We ran r2SCAN, from the Fermi surface on CdPPd5 (#123) and found that its mean intraband plasma frequency is 4.54 eV. When CsHfNaTe3 (#15) is calculated with DFT-HSE06, the theoretical band gap is 1.8 eV. When a (1 1 1) slab of HfNTa (#129) is calculated with DFT-r2SCAN, the surface energy per unit area is 2.5 J/m^2. We ran DFT-r2SCAN on Cu2S3SeSnZn (#8) and found that its r2SCAN phonon thermal conductivity in the a direction at 300 K from Boltzmann transport theory is 8.83 W m-1 K-1, its r2SCAN lattice thermal conductivity κL in the b direction at 300 K from the phonon Boltzmann equation is 7.58 W m-1 K-1, its c-axis phonon thermal conductivity κph at T = 300 K (Boltzmann transport equation, r²SCAN meta-GGA) is 7.96 W m-1 K-1, its Λ50 at 300 K (phonon BTE, r2SCAN) is 219.4 nm, its isotropic average of the lattice thermal conductivity tensor at 300 K without isotopic disorder (phonon Boltzmann equation, r2SCAN meta-GGA) is 8.01 W m-1 K-1 and its four-phonon scattering rate of heat-carrying phonons normalized to their total rate at 300 K (Boltzmann equation, r2SCAN functional) is 15.2 %. When BaO2Zn (#152) is calculated with r2SCAN0, of the electrons alone, at long wavelengths, the birefringence Δn is 0.009 and the index of refraction (n) is 1.858. When Fe3Ni13 (#187) is calculated with r2SCAN+DMFT at 600 K with a fixed double counting, paramagnetic, with an assumed rate for phonons (remark: sensitive to the assumed scattering), the thermoelectric power calculated within DMFT at 600 K is 31.4 μV/K. When B2 MgSc is calculated with DFT-r2SCAN, the mass per unit volume is 2.47 g cm⁻³, the decomposition energy (negative if stable) is -3 meV/atom, the cohesive energy of the solid is 2.91 eV atom⁻¹ and the N(EF) is 1.01 per eV per atom. We ran DFT-HSE06 on TlTeI3 (P1) and found that its theoretical band gap is 2.3 eV. When the (10-12) surface of Hf2TiC3 (P-3m1) is calculated with DFT-r2SCAN, the surface energy per unit area is 1.8 J/m^2. We ran DFT-r2SCAN on As4BeCdSi2 (#82) and found that its mass per unit volume is 4.64 g cm⁻³, its decomposition energy (negative if stable) is 43 meV/atom and its cohesive energy of the solid is 3.41 eV atom⁻¹. We ran r2SCAN+DMFT at 600 K with no U on the anions on MgN5Ti4 (#71) and found that its conductivity spectral weight from 0 to 0.5 eV in DMFT, normalised to its band-theory value is 90 %, its DMFT luminous transmittance of a 10 nm thick film is 73.9 %, its fraction of incident solar energy absorbed by the flat metal surface in DMFT is 45 %, its optical absorption coefficient α at λ = 633 nm (DMFT) is 35.2 per μm, its reflectance at a wavelength of 633 nm from dynamical mean-field theory is 47 % and its paramagnetic gap from the DMFT optics calculation is 0.0 eV. When F6FeTl (#148) is calculated with DFT-HSE06, the HSE06 birefringence at 193 nm is 0.048 and the refractive index n at 193 nm from the HSE06 band structure is 1.96. When Be4SeTe3 (#115) (temperature: 300, carriers: electrons, doping: 19) is calculated with DFT-r2SCAN, the thermoelectric power factor (PF) anisotropy ratio, best/worst axis, with electron doping optimised for the best axis (AMSET, T = 300 K) is 1.7, the zT_max (n-type, 300 K, assumed κ_lat) is 0.18, the electron deformation potential is 1.9 eV and the high-frequency dielectric constant ε∞ used in the AMSET calculation is 6.6. When C2NbTa (#166) is calculated with DFT-r2SCAN, the width of the photon-energy range with indefinite permittivity is 0.00 eV, the C* is 21, the CIE L* is 75, the redness (a*) is 5, the b* component in CIE L*a*b* color space is 20 and the minimum plasma frequency over polarization directions is 6.83 eV. When Ni4Si4Zr3 (#71) is calculated with r2SCAN, with independent particles, the imaginary part of the film's refractive index at 193 nm is 2.31, the optical constant n of the film at a wavelength of 193 nm is 1.87 and the thickness for OD 3 at 193 nm is 46 nm. We ran r2SCAN+D4 on rhombohedral Sb2Se3 and found that its net magnetization is 0.0 Bohr magnetons per atom.